DFT results

Calculations on GaAlN2 (R3m) with PET-OMat-S (machine-learned potential) yield a lowest zone-center optical phonon frequency (negative if imaginary) of 116.2 cm-1.
With r²SCAN+D4, we obtain for AgGaSe2O8 (C2/m) a lowest zone-center optical phonon frequency (negative if imaginary) of 54.33 cm-1, an orientationally averaged electronic relative permittivity ε_r,∞ of 3.350 and a long-wavelength index of refraction (isotropic average) of 1.830.
Calculations on KHBr2 (I4/mcm) with SevenNet-0 (machine-learned potential) yield a lowest zone-center optical phonon frequency (negative if imaginary) of -662.9 cm-1.
Calculations on Y2ZnAl (Imm2) with PBEsol yield a lowest zone-center optical phonon frequency (negative if imaginary) of 88.92 cm-1.
Calculations on Sc6InN7 (Immm) with HISS yield a lowest zone-center optical phonon frequency (negative if imaginary) of 112.0 cm-1.
Calculations on Ti3Pt4 (I4/mmm) (ε_[100] = -0.8%, uniaxial) with PET-MAD-S 1.6 (machine-learned potential) yield a lowest zone-center optical phonon frequency (negative if imaginary) of 57.04 cm-1.
With HSE06, we obtain for ZrTiNi6 (Cmmm) a lowest zone-center optical phonon frequency (negative if imaginary) of 118.2 cm-1.
With HSE06, we obtain for OsCu5 (Cmmm) (with the lattice vectors of OsPt5) a lowest zone-center optical phonon frequency (negative if imaginary) of 90.93 cm-1.